First-principles data

We ran HISS on a Ga dangling bond (backed by two As and one O) with Ge in place of the Ga near the interface of Al2O3 on cation-terminated In0.5Ga0.5As(001) (0.3 Å into the In0.5Ga0.5As from interface 2, the lower cation-terminated (001) face of In0.5Ga0.5As against Al2O3) (remark: one site in one model; one charge is only metastable; the same calculation in HSE06 missed its lab check) and found that its 0/-1 CTL relative to the In0.5Ga0.5As VBM is 2.11 eV.